DFT results

[Sn(HSO4)(H2O)4]⁺ in aqueous solution, roughly square pyramidal, singlet, ligand bound by 1 sulfuryl O, protonated at sulfuryl O; ligand, in any protonation state: sulfate | B3LYP-D4/C-PCM with no outer waters | Sn–O bond length to the sulfuryl donor 2.490 Å | shortest Sn–O(water) distance 2.360 Å | max. tin–water bond length r(Sn–Ow) 2.681 Å